Calculated properties

Calculations on GeSiO4 in C2 (-0.75% biaxial strain in the (001) plane) with PET-OMat-S (machine-learned potential) yield an E_strain of 0.347 meV per atom and a mean in-plane normal stress in the tension-positive convention of -0.475 GPa.
Calculations on MgAg₂SiS₄ in I4̄, tetragonal (+1.5% biaxial strain in the (001) plane) with SevenNet-0 (machine-learned potential) yield an E_strain of 1.403 meV per atom and a mean in-plane normal stress in the tension-positive convention of 0.666 GPa.